Calculated properties

r2SCAN+rVV10 predicts that aluminum and tantalum co-doped o-Hf0.5Zr0.5O2 (Pbcn), dopant contents 6.25% Al and 6.25% Ta of cation sites (stress-free, one quasi-random Hf14Zr14Al2Ta2O64 cell) (remark: not checked against measurements) has a shortest lattice parameter of the pseudocubic cell of 4.917 angstrom, an intermediate pseudo-cubic cell parameter of 5.155 angstrom and a pseudocubic long-axis length of 5.624 angstrom. ωB97M-V/SMD//B3LYP-D4 gives the transition state in the aqueous cleavage of the Si-N bond of Si(OH)2-NH in the ring Si(OH)2NH(SiH2NH) (a cluster model of silicon nitride) by HF (3 further explicit waters, etchant at 1 mol/L, direct path with no adduct; at this point: Si-F forms and Si-N breaks) a Wiberg index of the scissile Si–N bond to the leaving group of 0.53, a q_IAO(central Si) of 1.85 e, an IAO charge on the leaving N of -0.96 e and a Wiberg bond index of the forming Si–F bond of 0.17. r2SCAN ΔSCF gives an O atom (neighbours Ga at 1.88 Å (which has 4 O), In at 2.03 Å (5 O), In at 2.11 Å (3 O); 3.15 Å from the defect) at an O vacancy (charge 0; the missing O was bonded to 1 In and 2 Ga; nearest metals In at 1.6 Å, Ga at 1.6 Å, Ga at 2.5 Å, Ga at 3.3 Å and Ga at 3.6 Å) in amorphous InGaZnO4 of low density (4.75 g/cm³) (remark: not checked against measurements; a learned potential made the glass; includes a lasting rearrangement of the glass) a core-electron binding energy shift ΔCEBE of O 1s from the O mean in the defect-free film of -0.36 eV. HSE06-D3(BJ)//r2SCAN+rVV10 gives the reaction [C6H13S]* + MoCl5 → Cl* + [C6H13S]MoCl4 at a full inhibitor layer of hexanethiol (bound by HexSH + OH* → C6H13S* + H2O; 4.5 per nm²) on amorphous Al2O3 surface with an OH density of 7.2 nm⁻² (1.11 nm² cell) (remark: not checked against measurements; one patch of a glass that a learned potential made; the separated products may be too high; the slab has a lower form) an overall energy change of reaction from isolated reactants to isolated products of -0.20 eV. rev-vdW-DF2 gives the clean GaN(10-10) surface with an adsorbed Ir_4 cluster (lowest form found, unreacted with the surface) (remark: the same calculation in r2SCAN+rVV10 missed its lab check; a larger cell may hold a lower, longer shape; the flat form isn't level) a per-atom dissociation energy of the supported cluster into isolated adatoms of 1.50 eV, a reaction energy for cluster(N) → cluster(N−1) + isolated adatom, all adsorbed of 1.63 eV, a formation energy per metal atom (reference: bulk metal) of 2.25 eV, a per-atom atomization energy of the supported cluster, to free atoms and the bare surface of 5.46 eV and a reaction energy for dissociation into adsorbed fragments of 2 and 2 atoms of 1.65 eV. r2SCAN on r2SCAN+rVV10 geometries gives an F atom (bonded to Hf of the surface; accepting an H bond from O) of reacted NF3 (split into FN (on O) and 2 × F (on Hf)) on hydroxylated monoclinic HfO2(-111), with 2.3 terminal OH and 2.3 bridging OH per nm² (coverage 0.76 per nm²) (remark: other products may be lower) a ground-state QTAIM charge of F of -0.74 e, a Bader charge of F with the core hole (hole charge included) of 0.01 e and a number of electrons gained by the adsorbate on core-hole formation from Bader analysis, which overestimates the charge transfer of 0.21. PBE0-D3(BJ)//ωB97X-D3(BJ) gives the gas-phase protolysis CuCl + H2O2 → Cu(OOH) + HCl (remark: the same calculation in ωB97M-V missed its lab check on transition metals' reaction enthalpies) a ΔH_rxn at 298 K of 116.8 kJ mol⁻¹. transition-state theory on rev-vdW-DF2//r2SCAN+rVV10 predicts that the reaction [C6H6N]* + Hf(NMe2)4 → NMe2* + [C6H6N]Hf(NMe2)3 (Hf(NMe2)4 = tetrakis(dimethylamido)hafnium) at a full inhibitor layer of aniline (bound by aniline + OH* → C6H6N* + H2O; 4.2 per nm²) on Cu2O(100) surface bearing 5.6 bridging OH groups per nm², representing the native oxide of copper (1.43 nm² cell, gas at 10 Pa) (remark: not checked against measurements; a surface atom is drawn up, over an unknown barrier; an inhibitor lifts off the surface, over an unknown barrier; from a constrained structure, not a true saddle; the final products' energy is unknown; with estimated vibrations) has a lg(r_net / s⁻¹) per site, competing pathways excluded, T = 150 °C of -45.4, a lg(r_net / s⁻¹) per site, competing pathways excluded, T = 250 °C of -37.8 and a lg(r_net / s⁻¹) per site, competing pathways excluded, T = 350 °C of -32.6. HSE06 predicts that As(i) in orthorhombic ordered Hf0.5Zr0.5O2 (space group #65) (remark: a lower state may be missing; this method missed its lab check) has a q_max (stable charge states) of 5 e. PBE0-D3(BJ) predicts that the gas-phase reaction SeH(hmds) → SeH + hmds (hmds: bis(trimethylsilyl)amido) (remark: not checked against measurements) has a bond dissociation enthalpy at 298 K of 247.3 kJ mol⁻¹ and a reaction entropy change at 298 K, 1 bar of 172 J/(mol K). r2SCAN-D4/SMD//B3LYP-D4 with no outer waters predicts that the aqueous conversion of [WF6]⁻ (octahedral, doublet) to [WF6(H2O)]⁻ (pentagonal bipyramidal, doublet) (balanced by liquid water) (remark: not checked against measurements) has a standard ΔG at 25 °C of 30.0 kJ mol⁻¹. transition-state theory on rev-vdW-DF2//r2SCAN+rVV10 gives the reaction Hf(NMe2)4 → Hf(NMe2)3* + NMe2* (Hf(NMe2)4 = tetrakis(dimethylamido)hafnium) at a full inhibitor layer of butanethiol (bound by BuSH → C4H9S* + ½ H2; 5.7 per nm²) on clean ruthenium (0001) surface (1.57 nm² cell, gas at 10 Pa) (remark: not checked against measurements; a surface atom is drawn up, over an unknown barrier; from a constrained structure, not a true saddle; with estimated vibrations) a log10[k(250 °C)/s⁻¹] for the adsorbed precursor state reacting of -61.3.